Computed values

| compound | symmetry | theory | result | lab value |
|---|---|---|---|---|
| Li$_{2}$Pd$_{5}$P$_{3}$ | C2/c | r²SCAN | density 6.94 g/cm³; energy above competing phases 34 meV/atom; cohesive energy 3.98 eV/atom; states at Fermi level 0.28 per eV per atom | - |
| Ti5Nb | Cm | r²SCAN | density 5.26 g/cm³; energy above competing phases 48 meV/atom; cohesive energy 4.91 eV/atom; states at Fermi level 1.00 per eV per atom | - |
| ordered MgTe$_{0.75}$Se$_{0.25}$ | P$\bar{4}$m2 | r²SCAN+rVV10 | density 3.70 g/cm³; energy above competing phases 19 meV/atom; cohesive energy 3.31 eV/atom | - |
| TiAs | P63/mmc | r²SCAN | density 5.90 g/cm³; energy above competing phases -156 meV/atom; cohesive energy 4.84 eV/atom; states at Fermi level 0.47 per eV per atom | - |
| Ca3LaAu2 | P21/m | r²SCAN | density 6.14 g/cm³; energy above competing phases 28 meV/atom; cohesive energy 3.45 eV/atom; states at Fermi level 0.85 per eV per atom | - |
| Sr2YO3 | Immm | r²SCAN | density 5.49 g/cm³; energy above competing phases 146 meV/atom; cohesive energy 5.67 eV/atom; states at Fermi level 0.23 per eV per atom | - |
| MnAl3 | I4/mmm | r²SCAN | density 3.92 g/cm³; energy above competing phases 4 meV/atom; cohesive energy 3.72 eV/atom; states at Fermi level 0.40 per eV per atom | MnAl3 (phase not stated): density = 3.896 g/cm³ (X-ray) |
| Zn$_{2}$Sn$_{2}$Sb$_{3}$N | C2 | r²SCAN | density 6.03 g/cm³; energy above competing phases 134 meV/atom; cohesive energy 2.71 eV/atom; states at Fermi level 0.02 per eV per atom | - |
| LaSnBi | Cmcm | GGA-PBEsol | density 8.60 g/cm³; energy above competing phases 2 meV/atom; states at Fermi level 0.41 per eV per atom | - |
| dinickel silicide (Ni$_{2}$Si) | Pnma | r²SCAN | density 7.56 g/cm³; energy above competing phases -44 meV/atom; cohesive energy 5.19 eV/atom; states at Fermi level 0.47 per eV per atom | density = 7.23 g/cm³ (orthorhombic) |
| ordered Mg$_{0.5}$Zn$_{0.5}$S | Pna2$_{1}$ | r²SCAN | density 3.02 g/cm³; energy above competing phases 23 meV/atom; cohesive energy 3.58 eV/atom | - |
| YNiOs | Imma | r²SCAN | density 11.27 g/cm³; energy above competing phases 9 meV/atom; cohesive energy 5.99 eV/atom; states at Fermi level 0.76 per eV per atom | - |